Computed values

Task: estimate the DD-r2SCAN result for Cr on Hf's site in monoclinic HfO2 [P21/c] (net spin 2 μB at charge 0 and 3 μB at charge -1) (remark: the host also self-traps holes; such values missed their lab check).
Answer: vertical emission energy for radiative hole capture at charge state -1 0.56 eV and vertical absorption energy for exciting a valence band electron to the defect at charge 0 2.94 eV